Simulation summary

formula, symmetry, functional, result
NiSi9, No. 166, DFT (r2SCAN), calculated density 2.81 g/cm³; formation energy with respect to competing phases 25 meV/atom; cohesive energy 4.75 eV atom⁻¹; total DOS at the Fermi energy 0.13 per eV per atom
LuFe2CrO6, No. 146, DFT (r2SCAN), formation enthalpy -2.4 eV atom⁻¹
AuInHfO5, P212121, DFT (r2SCAN), magnetization M 0.0 μ_B/atom
Fe3Sb2, P-6m2, r2SCAN+rVV10, formation enthalpy 0.2 eV atom⁻¹